Calculated properties

NpCdSn2 in P4/mmm, no. 123 by r²SCAN -> energy change from FM to the most stable non-FM ordering -85 meV per magnetic atom
NaZr4Se5 in R3m, no. 160 by r²SCAN -> energy change from FM to the most stable non-FM ordering 0.0 meV per magnetic atom
Cr3AlB4 in Pmmm, no. 47 by r²SCAN (remark: the magnetic order is undecided) -> energy change from FM to the most stable non-FM ordering -1 meV per magnetic atom
BaSrFe2O6 in P4/mmm, no. 123 by r²SCAN+U -> energy change from FM to the most stable non-FM ordering 20 meV per magnetic atom